Computed values

crystal & functional & E$_{rel}$ (start = 0) [eV] \\
\hline
Si: silicon with 3 N added, in charge state +1, structure 8cc713 & PBEsol & -2.84 \\